{"compound": "L21 ZrPd2In", "system": "(110) facet, t_film = 4.6 Å", "method": "DFT-PBEsol", "density of states within about 0.2 eV of the Fermi level [states/eV per atom]": 0.814}
{"compound": "In4AsSb3", "space_group": "C2/m", "method": "DFT-r2SCAN", "density of states within about 0.2 eV of the Fermi level [states/eV per atom]": 0.560}